tetragonal SmB5C [P4mm, no. 99], +1% biaxial strain in the (001) plane, other dimensions held; DFT (PBEsol); net magnetic moment μ 0.8 Bohr magnetons per atom
monoclinic Mn2Mg2S3Se [Cm, no. 8], +1% uniaxial strain along [001]; HSE06 hybrid DFT; net magnetic moment μ 0.0 Bohr magnetons per atom
Fe4O5 [Cmcm]; HSE06 hybrid DFT (remark: not the ground state); net magnetic moment μ 2.0 Bohr magnetons per atom
monoclinic CuCa2F8 [C2/m, no. 12]; PBEsol+U; net magnetic moment μ 0.1 Bohr magnetons per atom
monoclinic Cr2PdTe4 [C2/m, no. 12], on the lattice of PdTi2Te4; HSE06 hybrid DFT; net magnetic moment μ 0.9 Bohr magnetons per atom
cubic AmO2 (americium dioxide) [Fm-3m, no. 225], +2.25% biaxial strain in the (001) plane; HSE06 hybrid DFT; net magnetic moment μ 1.7 Bohr magnetons per atom
tetragonal CoRu2Mn [I4/mmm, no. 139]; r2SCAN meta-GGA (remark: not the ground state); net magnetic moment μ 0.7 Bohr magnetons per atom
monoclinic ZrTaCr2C4 [P2/m, no. 10]; DFT (PBEsol) (remark: not the ground state); net magnetic moment μ 0.4 Bohr magnetons per atom
LiLa2RuO6 [C2/m]; DFT (PBEsol); net magnetic moment μ 0.3 Bohr magnetons per atom
TiNiCo2 [P4/mmm], at 5 GPa; AM05; net magnetic moment μ 0.4 Bohr magnetons per atom
hexagonal Ag3Fe2Ge [P6_3/mmc, no. 194]; rev-vdW-DF2; net magnetic moment μ 1.0 Bohr magnetons per atom
tetragonal MoFePb2O6 [P4/mmm, no. 123]; rev-vdW-DF2; net magnetic moment μ 0.3 Bohr magnetons per atom
tetragonal CdNiPtTi [I-4m2, no. 119], on the lattice of TiPtNiZn; r2SCAN meta-GGA; net magnetic moment μ 0.0 Bohr magnetons per atom
rhombohedral AuCoY2O6 [R-3, no. 148]; M06-SX; net magnetic moment μ 0.2 Bohr magnetons per atom
orthorhombic CuK2C2O6 [Fdd2, no. 43], at 6 GPa; r2SCAN+D3(BJ); net magnetic moment μ 0.1 Bohr magnetons per atom
tetragonal VGeO4 [I4_1md, no. 109]; r2SCAN meta-GGA; net magnetic moment μ 0.2 Bohr magnetons per atom